r²SCAN gives Ni12 P7 Zn2 (R-3, rhombohedral) a magnetic moment of 0.0 μB per atom.

GGA-PBE predicts that Ca1 In3 Pd4 (Im-3m, cubic) has a magnetic moment of 0.0 μB per atom.

r²SCAN gives B8 Ba3 S16 Sr1 (P222, orthorhombic) a magnetic moment of 0.0 μB per atom.

r2SCAN+rVV10 gives Cl1 O1 Sb1 (P21/m, monoclinic) a magnetic moment of 0.0 μB per atom.

r2SCAN+rVV10 predicts that NaTh2N3 (Immm) has a magnetic moment of 0.0 μB per atom.

r²SCAN gives Mg1 Sn1 Th1 (I4/mmm, tetragonal) a magnetic moment of 0.0 μB per atom.

GGA-PBE gives As1 La1 Ni1 (P-6m2, hexagonal) a magnetic moment of 0.0 μB per atom.

r2SCAN+rVV10 predicts that V2AlC MAX phase (P63/mmc) has a magnetic moment of 0.0 μB per atom.